Simulation summary

PBEsol gives VHg (space group P2$_{1}$/m) a shortest distance from Hg to another atom of 2.854 Å.